Computed values

Formula, Space group, Functional, Magnetization M [μB per atom]
Co2Y13, C2/m, r²SCAN, 0.0